First-principles data

rev-vdW-DF2//r2SCAN+rVV10 predicts that the reaction Mo(PhEt)2 → C16H19Mo* + H* (by C-H scission; Mo(PhEt)2 = bis(ethylbenzene)molybdenum) at a full inhibitor layer of ethanol (bound by EtOH → C2H5O* + ½ H2; 5.9 per nm²), less one molecule per cell, on bare Mo(110) (1.54 nm² cell) (remark: not checked against measurements; the inhibitors move aside, over an unknown barrier; the reference layer relaxed to a lower form) has a reaction energy with the products still adsorbed, referenced to the separated reactants of -0.64 eV. rev-vdW-DF2 predicts that the reaction Ru(CH2CHCH2)* + H* → Ru* + CH3CHCH2* on Ru(0001) (remark: this method puts whole depositions too far uphill) has a reaction energy E_rxn, non-interacting separate adsorbates of 0.31 eV.